{"formula": "francium rhenium oxide Fr₅ReO₆", "sg": "C2/m", "xc": "r2SCAN + SOC", "valence spin splitting [meV]": 0.00, "valence spin splitting coefficient α [eV Å]": 0.00, "conduction spin splitting [meV]": 0.00, "conduction spin splitting coefficient α [eV Å]": 0.00}